Simulation summary

Calculations on a neutral N interstitial in PdAl2 [Fm-3m] (48-atom cell, Al-rich) with SevenNet-0 (machine-learned potential) yield a formation energy of 1.00 eV.

Calculations on a neutral Pb monovacancy (site 3 of 3) in lead zirconium titanium oxide Pb$_{3}$ZrTi$_{2}$O$_{9}$ [P4mm, no. 99] (30-atom cell, from the pure elements) with DFT-PBE (remark: doubtful: it includes the strain energy of another functional's geometry) yield a formation energy of 4.71 eV.

Calculations on a neutral Sn vacancy in Ca3SnH2 [Cmcm] (24-atom cell, from the pure elements) with DFT-PBEsol yield a formation energy of 3.45 eV.

With DFT-PBEsol, we obtain for a neutral P monovacancy (site 2 of 2) in Al$_{6}$P$_{2}$AsSb$_{3}$ [Pmm2, no. 25] (48-atom cell, from the pure elements) a formation energy of 3.81 eV.

With rVV10, we obtain for a neutral S monovacancy (site 3 of 4) in ordered W$_{0.5}$Mo$_{0.5}$S$_{2}$ [P-3m1, no. 164] (36-atom cell, from the pure elements) a formation energy of 3.01 eV.

With DFT-PBEsol, we obtain for a neutral Ti antisite on the Mo site in titanium molybdenum nitride TiMoN$_{2}$ [P-3m1, no. 164] (36-atom cell, from the pure elements) a formation energy of -1.71 eV.

Calculations on a neutral N vacancy (site 3 of 8) in GeSi5N8 [Pm] (28-atom cell, from the pure elements) with DFT (LDA) (remark: doubtful: it includes the strain energy of another functional's geometry) yield a formation energy of 5.24 eV.

Calculations on a neutral Cu interstitial defect in rhombohedral antimony triselenide (35-atom cell, Sb-rich) with DFT (LDA) (remark: doubtful) yield a formation energy of 0.95 eV.

Calculations on a neutral Mn monovacancy in intermetallic MnCoNi$_{6}$ [P4/mmm, no. 123] (32-atom cell, from the pure elements) with DFT-r2SCAN (remark: doubtful: it includes the strain energy of another functional's geometry) yield a formation energy of 2.58 eV.

Calculations on neutral interstitial Si in diamond cubic silicon [Fd-3m, no. 227] (32-atom cell, from the pure elements) with SevenNet-0 (machine-learned potential) yield a formation energy of 2.66 eV.

With WC, we obtain for a neutral H interstitial defect in zincblende mercuric telluride (32-atom cell, Te-rich) (remark: doubtful: it includes the strain energy of another functional's geometry) a formation energy of 1.34 eV.

Calculations on a neutral Hf monovacancy in hafnium zirconium nitride HfZrN [Pmn2$_{1}$, no. 31] (24-atom cell, from the pure elements) with DFT-r2SCAN yield a formation energy of 4.00 eV.

Calculations on a neutral N monovacancy (next to 2 Si) in ZrSi$_{4}$GeN$_{8}$ [I-4, no. 82] (28-atom cell, from the pure elements) with DFT-r2SCAN yield a formation energy of 3.41 eV.

Calculations on a neutral As antisite on the Al site (4-fold site) in Al$_{3}$N$_{2}$As [Imm2, no. 44] (30-atom cell, from the pure elements) with DFT-PBE yield a formation energy of 2.51 eV.

With SevenNet-l3i5+D3(BJ) (machine-learned potential), we obtain for a neutral Se monovacancy (site 2 of 4) in ordered Hf$_{0.75}$Ti$_{0.25}$Se$_{2}$ [P2/m, no. 10] (24-atom cell, from the pure elements) a formation energy of 3.29 eV.

Calculations on a neutral In monovacancy (next to 1 In and 3 Se) in In$_{3}$GaSe$_{2}$S$_{2}$ [P3m1, no. 156] (32-atom cell, from the pure elements) with SevenNet-0+D3(BJ) (machine-learned potential) yield a formation energy of 1.99 eV.